| crystal | space group | method | V/N [Å3/atom] |
|---|---|---|---|
| CaCu4Si2 | Cmmm | DFT-r2SCAN | 15 |